First-principles data

ClF3 on unpassivated CoSi2(111), Si-Co-Si trilayer-terminated, coverage 0.91 per nm², reacted: split into Cl (on Si) and 3 × F (on Si), 3 Cl-F bonds opened by vdW-DF2 (remark: the slab relaxes otherwise than in r2SCAN+rVV10; distant slab atoms move, so it may depend on the cell's size) → shortest F-Si bond length between adsorbate and surface 1.64 Å
dissociative electron capture by gaseous HfCl3(NCO) to give HfCl2(NCO) + Cl⁻ by r2SCAN-D4//ωB97X-D3(BJ) (remark: not checked against measurements) → thermochemical onset at 0 K 1.71 eV